Within vdW-DF2, Al2AgCuO4 (I-4) (remark: doubtful: the cell and its end members may not have kept one structure) is found to have an energy of mixing from AgAlO2 and CuAlO2 in the I-42d structure of 22.22 meV/atom.